{"compound": "monoclinic CaMgNbN3", "space_group": "C2", "method": "MS1", "atomic volume [Å³ per atom]": 14.1}
{"compound": "monoclinic HfTiTe4", "space_group": "P2/m", "system": "2D sheet, 1 layer", "method": "r2SCAN", "electron work function [eV]": 4.91}